Simulation summary

Q: What does one-shot HSE06 on r2SCAN+rVV10 orbitals and geometries give for a free-standing (0001) film of 7 cation layers cut from wurtzite (P63mc) ZnO (2×2 cell, with 2 × (OH⁻ added on the positive face and H⁺ added on the negative face), doped with 1 Be for Zn per 36 Å² cell, dopants in the outermost cation layer at the polarization's positive face) (remark: not checked against measurements; sensitive to the arrangement of H; the k-mesh can miss a band edge)?
A: The ionisation energy (polarization's positive face) is 6.28 eV, the ionisation energy (polarization's negative face) is 5.71 eV, the electron affinity (polarization's positive face) is 3.70 eV, the electron affinity (polarization's negative face) is 3.13 eV and the calculated band gap (counting any surface states) is 2.6 eV.

Task: estimate the r2SCAN+rVV10 result for a slab model of the tetragonal Hf0.5Zr0.5O2 (112) surface (P42/nmc, free-standing, 7 cation layers) (indices in the a, b, c = 3.6, 3.6, 5.2 Å setting, Hf/Zr alternating plane by plane, adsorbate-free) (remark: not checked against measurements; it may have no barrier to the lower form; only metastable; the k-mesh can miss a band edge).
Answer: ionisation energy (face with the higher vacuum level) 6.62 eV, ionisation energy (face with the lower vacuum level) 6.49 eV, electron affinity (face with the higher vacuum level) 2.57 eV and electron affinity (face with the lower vacuum level) 2.44 eV

Q: What does r2SCAN+rVV10 give for a freestanding rutile-type GeO2 (P42/mnm) nanosheet with (101) faces and a thickness of 6 cation layers ((2×1) surface cell, 2 extra O in peroxide form per face per 46 Å²) (remark: not checked against measurements; the k-mesh can miss a band edge)?
A: The ionisation energy (mean of both faces) is 7.61 eV, the electron affinity (mean of both faces) is 6.34 eV and the calculated band gap (counting any surface states) is 1.3 eV.

Task: estimate the one-shot HSE06 on r2SCAN+rVV10 orbitals and geometries result for a free-standing (011) film of 8 cation layers cut from polar orthorhombic (Pca21) ZrO2 (polar axis c, at -1.5% biaxial strain, bare) (remark: this method missed its lab check; it may have no barrier to the lower form; only metastable; the k-mesh can miss a band edge).
Answer: ionisation energy (from the bulk band edge, polarization's positive face) 6.39 eV and ionisation energy (from the bulk band edge, polarization's negative face) 8.17 eV

Task: estimate the one-shot HSE06 on r2SCAN+rVV10 orbitals and geometries result for a free-standing (001) slab of monoclinic (P21/c) Hf0.5Zr0.5O2 with 6 cation layers (Hf and Zr planes in alternation, 2×1 cell, bare slab, 1 Be substituted for Hf and 1 O vacancy per 53 Å² cell, dopants in the next-to-surface cation layer of the pre-doping lower-vacuum-level face) (remark: not checked against measurements; the k-mesh can miss a band edge).
Answer: ionisation energy (face with the higher vacuum level before doping) 8.88 eV, ionisation energy (face with the lower vacuum level before doping) 8.90 eV, electron affinity (face with the higher vacuum level before doping) 3.19 eV, electron affinity (face with the lower vacuum level before doping) 3.21 eV and calculated band gap (counting any surface states) 5.7 eV

Q: What does r2SCAN+rVV10 give for a Pca2_1 ZrO2 (001) slab in vacuum (6 cation layers) (polar axis along c, 1×2 supercell (53 Å²) with 2 OH⁻ adsorbed on the positive surface and 2 H⁺ on the negative surface, 1 Ba substituting for Zr and 1 oxygen vacancy, dopants in the outermost cation layer of the negative polar surface) (remark: not checked against measurements; includes a lasting rearrangement of the host; sensitive to the arrangement of H; the k-mesh can miss a band edge)?
A: The ionisation energy (polarization's positive face) is 6.69 eV, the ionisation energy (polarization's negative face) is 6.35 eV, the electron affinity (polarization's positive face) is 2.66 eV, the electron affinity (polarization's negative face) is 2.32 eV and the calculated band gap (counting any surface states) is 4.0 eV.

Q: What does one-shot HSE06 on r2SCAN+rVV10 orbitals and geometries give for a Pca2_1 ZrO2 (001) slab in vacuum (6 cation layers) (polar axis c, each 1 by 2 cell of 53 Å² takes up 2 OH⁻ on the positive face and as many H⁺ on the negative, and has 1 O vacancy plus mid-film doping with 2 Dy for Zr) (remark: not checked against measurements; the doped film is only metastable; sensitive to the arrangement of H; the k-mesh can miss a band edge; 4f levels left out)?
A: The ionisation energy (polarization's positive face) is 7.32 eV, the ionisation energy (polarization's negative face) is 7.82 eV, the electron affinity (polarization's positive face) is 2.13 eV, the electron affinity (polarization's negative face) is 2.62 eV and the calculated band gap (counting any surface states) is 5.2 eV.